DFT results

GGA-PBE predicts that cubic K2SiF6 [Fm-3m] (+0.8% uniaxial strain along [001]) has a frequency of the lowest Γ-point optical mode (negative values denote imaginary frequencies) of 32.01 cm⁻¹, a mean clamped-ion dielectric constant of 1.853, a polarization-averaged long-wavelength refractive index of 1.361 and a signed birefringence (nε − nω) of 0.000. Experiment gives unstrained K2SiF6 (I1_1 type, Fm-3m) a refractive index of 1.3391 (at 589 nm).

GGA-PBE gives YSc4InN6 [C2] a frequency of the lowest Γ-point optical mode (negative values denote imaginary frequencies) of 129.7 cm⁻¹.